Simulation summary

| Compound | Symmetry | Case | Functional | Result |
|---|---|---|---|---|
| Ni4AgCuSn2 | R-3m | +0.75% uniaxial strain along [0001] | DFT-LDA | near-Fermi-level density of states (DOS, window half-width ≈ 0.2 eV) 0.519 states/eV per atom |
| ordered Hf$_{0.8}$Zr$_{0.2}$C | R$\bar{3}$m | -0.75% biaxial strain in the (0001) plane | GGA-PBEsol | near-Fermi-level density of states (DOS, window half-width ≈ 0.2 eV) 0.145 states/eV per atom; strain energy 2.429 meV/atom; avg. in-plane stress (+ = tension) -4.141 GPa |
| SnAsGe2 | Pmm2 | - | r2SCAN meta-GGA | near-Fermi-level density of states (DOS, window half-width ≈ 0.2 eV) 0.363 states/eV per atom; avg. Fermi velocity v$_F$ 10.10 10⁵ m/s |
| VNb$_2$CN$_2$ | P$\bar{6}$m2 | - | r2SCAN meta-GGA | near-Fermi-level density of states (DOS, window half-width ≈ 0.2 eV) 0.410 states/eV per atom |
| PtPd$_2$NiSi$_4$ | Pm | - | GGA-PBEsol | near-Fermi-level density of states (DOS, window half-width ≈ 0.2 eV) 0.265 states/eV per atom |
| WGeSi | I4mm | -2% biaxial strain in the (001) plane | GGA-PBE | near-Fermi-level density of states (DOS, window half-width ≈ 0.2 eV) 0.207 states/eV per atom; avg. Fermi velocity v$_F$ 4.889 10⁵ m/s; strain energy 17.39 meV/atom; avg. in-plane stress (+ = tension) -9.629 GPa |
| beta-brass (CuZn) | Pm-3m | - | GGA-PBEsol | near-Fermi-level density of states (DOS, window half-width ≈ 0.2 eV) 0.254 states/eV per atom; avg. Fermi velocity v$_F$ 12.75 10⁵ m/s |
| ordered PtGe$_{0.5}$Si$_{0.5}$ | Pmc2$_1$ | - | GGA-PBE | near-Fermi-level density of states (DOS, window half-width ≈ 0.2 eV) 0.248 states/eV per atom |